[RPBE ΔSCF on r2SCAN+rVV10 geometries] clean, distorted cubic TaN(100) surface, surface Ta atom (bonded to 5 N, and to C of the adsorbate; 0.6 Å below the adsorbate-free surface's top heavy atom; one of 2 alike) beside intact adsorbed thiophene, coverage 0.65 per nm² (remark: its lab check passed, but had no case like this; the thin slab distorts; the surface is metastable, as it has a lower form; the slab is probably too thin, so it may be 0.4 eV off; its calibration, in a metal, may not carry over): core-level Ta 4f7/2 binding energy (from the Fermi level, calibrated to one measured line) = 23.71 eV
[RPBE ΔSCF on r2SCAN+rVV10 geometries] pristine tantalum (110) substrate, surface Ta atom (bonded to 10 Ta, and to 2 C of the adsorbate; 0.1 Å above the adsorbate-free surface's top heavy atom; one of 2 alike) beside intact adsorbed pyridine, coverage 0.81 per nm² (remark: its lab check passed, but had no case like this): core-level Ta 4f7/2 binding energy (from the Fermi level, calibrated to one measured line) = 22.04 eV, core-level Ta 4f7/2 binding-energy shift (relative to the substrate's own line) = 0.47 eV